Calculated properties

Calculations on Ag4AuCaMg (I-4m2) with LDA (remark: doubtful: it includes the strain energy of another functional's geometry) yield a ΔE_mix vs. I-4m2 CaMgAg5 and I-4m2 CaMgAu5 of 0.587 meV atom⁻¹.